First-principles data

With MACE-MPA-0 (machine-learned potential), we obtain for As2CoLaNi in #129 a C44 of 47.24 GPa, a ν (Hill average) of 0.328, a polycrystalline longitudinal sound velocity of 4.726 km s⁻¹, a transverse sound velocity vt of the polycrystalline aggregate of 2.392 km s⁻¹ and a Debye temperature (elastic) of 311.0 K.
With DFT-r2SCAN, we obtain for TlZr5 in #38 a DOS near EF (about ±0.2 eV) of 1.103 states/eV per atom and a structural energy difference relative to the Cmmm form of 60.05 meV atom⁻¹.
Calculations on Rb3TcO4 in I-42m (+2% uniaxial strain along [100], other dimensions held) with RS-DDH yield a calculated band gap Eg of 3.4 eV.
Calculations on langasite-type Al3NbO14Si2Sr3 with DFT (LDA) (remark: doubtful) yield a conduction-band effective mass of 2.38 m_e.